DFT results

Within r2SCAN on r2SCAN+rVV10 geometries, a surface N atom (bonded to 2 H and 2 Si; donating 2 H bonds to N; 1.4 Å below the adsorbate-free surface's top heavy atom) beside the adsorbed product of the step N-MoF5* + NH3 → N-MoF4(NH2)* + HF (earlier: MoF6 binds at N-H and loses F as HF) on β-Si₃N₄ (0001) facet functionalized with NH₂ at 6.0/nm² and NH at 6.0/nm² (coverage 0.67 per nm²) (remark: the product may have lower forms) is found to have a Bader charge of N (ground state) of -1.82 e and a Bader charge of N (with the core hole, counting its charge) of -1.54 e.